DFT results

wurtzite AlN with 41.7% Gd on the cation sublattice, stress-free, one quasi-random Al28Gd20N48 cell by HSE (remark: this method missed its lab check; 4f levels left out) -> theoretical E_gap (counting any defect levels) 3.21 eV
polar Pca2₁ phase of ZrO2 with 12.5 cat.% Ga and F on 6.25% of anion sites, stress-free, one quasi-random Zr28Ga4O60F4 cell by HSE (remark: not checked against measurements) -> theoretical E_gap (counting any defect levels) 5.67 eV
t-HfO2 (space group P42/nmc) with 12.5% Si placed in adjacent cation planes in turn, the planes perpendicular to c of the polar phase, stress-free, Hf28Si4O64 cell by HSE (remark: not checked against measurements; the tetragonal cell is distorted, and is tetragonal only on average) -> theoretical E_gap (counting any defect levels) 6.26 eV
HfO2 in the polar orthorhombic Pca2_1 phase, clamped to the polar phase's (101) plane at -2% biaxial strain, in its own lowest orientation by GGA-PBEsol (remark: not checked against measurements) -> theoretical E_gap 4.38 eV
α-PbO2-structured TiO2 with 2 Ti replaced by Al and 2 O replaced by F in a cell of 8 formula units, lowest arrangement found, stress-free, space group P1 by HSE06 on r²SCAN+rVV10 geometries (remark: not checked against measurements; the α-PbO2-type cell's phonons weren't tested) -> theoretical E_gap 4.31 eV
ZrO2:Ti (Pca2₁, Ti on 6.25% of cation sites), stress-free, one quasi-random Zr30Ti2O64 cell, lowest unconstrained path found for polarization reversal in 32 formula units by HSE06 on r²SCAN+rVV10 geometries (remark: the saddle is unconfirmed) -> theoretical E_gap (at the transition state) 4.95 eV
BaTiO3 in its perovskite form, (111) film at -2% biaxial strain, space group R3m by DD-PBE0 on r²SCAN+rVV10 geometries (remark: not checked against measurements) -> theoretical E_gap 3.64 eV
HfO2 in the tetragonal P42/nmc structure with La replacing 12.5% of the cations and F replacing 6.25% of the anions, stress-free, one quasi-random Hf28La4O60F4 cell by HSE06 on r²SCAN+rVV10 geometries (remark: not checked against measurements; the tetragonal cell is distorted, and is tetragonal only on average) -> theoretical E_gap (counting any defect levels) 5.88 eV
La-substituted m-phase Hf0.5Zr0.5O2 (P21/c) with a La cation fraction of 6.25% and a compensating O-vacancy fraction of 1.56%, clamped to the polar phase's (001) plane at +1% biaxial strain, in its own lowest orientation, one quasi-random Hf15Zr15La2O63 cell by DFT-LDA (remark: not checked against measurements) -> theoretical E_gap (counting any defect levels) 3.48 eV
Te-doped monoclinic Hf0.5Zr0.5O2 (P21/c) with 6.25% of cation sites substituted, stress-free, one quasi-random Hf15Zr15Te2O64 cell by HSE06 on r²SCAN+rVV10 geometries (remark: not checked against measurements) -> theoretical E_gap (counting any defect levels) 4.42 eV
tetragonal HfO2 in P42/nmc with Y at 12.5% and Ce at 6.25% of the cation sites and O vacancies at 3.12% of the O sites for charge neutrality, stress-free, one quasi-random Hf26Y4Ce2O62 cell by HSE (remark: not checked against measurements; the tetragonal cell is distorted, and is tetragonal only on average) -> theoretical E_gap (counting any defect levels) 3.68 eV
ZrO2:Al (Pca2₁, 6.25% cation-site substitution, 1.56% of O sites vacant for charge balance), (001) film at +1% biaxial strain, one quasi-random Zr30Al2O63 cell by HSE06 on r²SCAN+rVV10 geometries (remark: not checked against measurements) -> theoretical E_gap (counting any defect levels) 5.10 eV
wurtzite AlN with Ca on 8.33% of the cation sites and Ti on 8.33% of the cation sites, (0001) film at +2% biaxial strain, one quasi-random Al40Ca4Ti4N48 cell by r²SCAN (remark: the same calculation in HSE06 missed its lab check) -> theoretical E_gap (counting any defect levels) 1.97 eV
Ti-doped monoclinic Hf0.5Zr0.5O2 (P21/c) with 18.8% of cation sites substituted, stress-free, one quasi-random Hf13Zr13Ti6O64 cell by HSE (remark: not checked against measurements) -> theoretical E_gap (counting any defect levels) 4.73 eV
wurtzite AlN with 8.33% Gd on the cation sublattice, (0001) film at -3% biaxial strain, one quasi-random Al44Gd4N48 cell by HSE06 on r²SCAN+rVV10 geometries (remark: this method missed its lab check; 4f levels left out) -> theoretical E_gap (counting any defect levels) 5.01 eV
indium-doped zinc blende ZnO, 4.17% of cation sites, with vacancy compensation on 2.08% of cation sites, stress-free, one quasi-random Zn45In2O48 cell by HSE06 on r²SCAN+rVV10 geometries (remark: this method missed its lab check) -> theoretical E_gap (counting any defect levels) 2.14 eV
polar orthorhombic (Pca21) Hf0.5Zr0.5O2 with Er on 6.25% of the cation sites and compensating vacancies on 1.56% of the O sites, (111) film at +2% biaxial strain, one quasi-random Hf15Zr15Er2O63 cell by HSE06 on r²SCAN+rVV10 geometries (remark: not checked against measurements; 4f levels left out) -> theoretical E_gap (counting any defect levels) 4.95 eV
(111)-stacked superlattice of perovskite-structured SrTiO3 and CaZrO3, 1 and 1 cation planes in turn, stress-free, space group Pc by r²SCAN+rVV10 (remark: not checked against measurements) -> theoretical E_gap 3.36 eV
polar orthorhombic (Pca21) Hf0.5Zr0.5O2 with Ba on 6.25% of the cation sites and compensating vacancies on 3.12% of the O sites, stress-free, one quasi-random Hf15Zr15Ba2O62 cell by HSE06 on r²SCAN+rVV10 geometries (remark: not checked against measurements) -> theoretical E_gap (counting any defect levels) 5.32 eV
zinc blende GaN with Ca on 16.7% of the cation sites and Ge on 16.7% of the cation sites, stress-free, one quasi-random Ga32Ca8Ge8N48 cell by GGA-PBEsol (remark: the same calculation in HSE06 missed its lab check) -> theoretical E_gap (counting any defect levels) 0.95 eV
Cr-doped, O-deficient tetragonal Hf0.5Zr0.5O2 (P42/nmc) with Cr on 18.8% of cation sites and compensating vacancies on 4.69% of O sites, stress-free, one quasi-random Hf13Zr13Cr6O61 cell by r²SCAN (remark: not checked against measurements; the tetragonal cell is distorted, and is tetragonal only on average) -> theoretical E_gap (counting any defect levels) 1.50 eV
non-polar orthorhombic (Pbcn) HfO2 with Ba on 3.12% of the cation sites and compensating vacancies on 1.56% of the O sites, stress-free, one quasi-random Hf31BaO63 cell by HSE06 on r²SCAN+rVV10 geometries (remark: not checked against measurements) -> theoretical E_gap (counting any defect levels) 5.62 eV
Hf0.5Zr0.5O2:Lu (Pca2₁, 6.25% cation-site substitution, 1.56% of O sites vacant for charge balance), (111) film at +2% biaxial strain, one quasi-random Hf15Zr15Lu2O63 cell by DFT-LDA (remark: not checked against measurements) -> theoretical E_gap (counting any defect levels) 3.42 eV
Hf0.5Zr0.5O2:Y (Pca2₁, 6.25% cation-site substitution, 1.56% of O sites vacant for charge balance), (001) film at +1% biaxial strain, one quasi-random Hf15Zr15Y2O63 cell by HSE06 on r²SCAN+rVV10 geometries (remark: not checked against measurements) -> theoretical E_gap (counting any defect levels) 4.89 eV